Calculated properties

- Y3Ir2In4 (P-6), Au substituting for Ir (next to 3 In and 6 Y), 16.7% Au: HSE06 hybrid DFT electronic density of states near the Fermi level (within about 0.4 eV) 0.445 states/eV per atom
- La8GeTe4S3 (R-3m): rev-vdW-DF2 electronic density of states near the Fermi level (within about 0.4 eV) 0.418 states/eV per atom
- PtPd9Sn2 (P4/mmm), Cd substituting for Sn, 1 in 4: OFR2 (remark: doubtful: it includes the strain energy of another functional's geometry) substitutional energy 0.74 eV
- Pd8AgZn2, slab cut parallel to the (010) plane, ~10 Å thick, indexed on the ordered crystal's axes, outermost Pd replaced by Au: vdW-DF-cx (remark: doubtful) electronic density of states near the Fermi level (within about 0.2 eV) 0.672 states/eV per atom
- SrCu2AsSb(100) surface (P4/nmm), 8.8-Å-thick slab: HSEsol calculated electronic band gap 0.00 eV
- CaYIr, slab cut parallel to the (110) plane, thickness t ≈ 7 Å: HSE06 hybrid DFT (remark: doubtful) valence band maximum below the vacuum level 3.13 eV
- delta′-Ti2N: mBEEF electronic density of states near the Fermi level (within about 0.4 eV) 0.461 states/eV per atom
- Ba3SrAg4As2Sb2 (Cm): MACE-MPA-0 (machine-learned potential) GH 24.36 GPa, Young's modulus E in the Hill approximation 60.36 GPa, max. Γ phonon freq. (computed cell) 161.0 cm⁻¹, ΔE_mix vs. P-6m2 Ba2Ag2AsSb and P-6m2 Sr2Ag2AsSb 3.354 meV/atom, νH 0.239, polycrystalline longitudinal sound velocity 3.375 km/s
- FeCo3Pd3(010) surface (Imm2), 8.9-Å-thick slab: HSE06 hybrid DFT magnetization M 1.48 Bohr magnetons per atom
- MgCuAs(11-20) surface (P3m1), 8.2-Å-thick slab: DFT (PBEsol) valence band maximum below the vacuum level 4.06 eV
- Fe5B2Ge (I4/mcm): DFT (PBEsol) electronic density of states near the Fermi level (within about 0.4 eV) 0.909 states/eV per atom, spin polarisation near the Fermi level -41.70 %, maximum spin magnetic moment on a single atom 2.022 μB
- Sc3Cu2Zn (P4/mmm), substitutional Sn impurity at the Zn site, 1 out of 4: r2SCAN meta-GGA length of lattice vector a 3.291 Å, c-axis lattice parameter 9.919 Å, avg. dopant–NN distance (8 neighbors) 2.978 Å, volumetric strain based on volume per atom 2.004 %
- Ba2SrRuO6 (R-3), substitutional N impurity at the O site, 1 out of 24: DFT (PBEsol) (remark: not the ground state; doubtful) electronic density of states near the Fermi level (within about 0.4 eV) 0.362 states/eV per atom, spin polarisation near the Fermi level 23.90 %, total spin magnetic moment of the cell 2.522 μB, maximum spin magnetic moment on a single atom 1.006 μB
- FrAg3S2 (P-3m1): PBE0 strong-absorption onset (α = 10 μm⁻¹) 4.025 eV, reflectance at 589 nm 12.85 %, n at 589 nm 2.117, extinction coefficient k at 589 nm 0.000, n at 193 nm 1.909, extinction coefficient k at 193 nm 1.942
- RuPt5 (P4/mmm), (110) surface, 5.8 Å film: HSEsol calculated electronic band gap 0.00 eV
- ordered SnS1.5Te0.5 (Pm), substitutional Bi impurity at the Sn site (site 2 of 4), 1 out of 8: optB88-vdW electronic density of states near the Fermi level (within about 0.4 eV) 0.222 states/eV per atom